DFT results

* cubic NbRh₂ (Fd3̄m): PBEsol enthalpy of formation -0.18 eV/atom
* monoclinic Lu₄S₄TeSe (C2/m): HSE06 enthalpy of formation -2.11 eV/atom